Crystal	Space group	Method	Formation energy [eV per atom]
TlAlSe₂ (thallium aluminum selenide)	I4/mcm	HSEsol	-0.84
SrCoSiO₅	P1̄	r2SCAN+U	-2.36
BaAuBr (barium gold bromide)	Pnma	r2SCAN+rVV10	-1.45
BaTiS₂ (barium titanium sulfide)	P2₁/m	r2SCAN meta-GGA	-1.86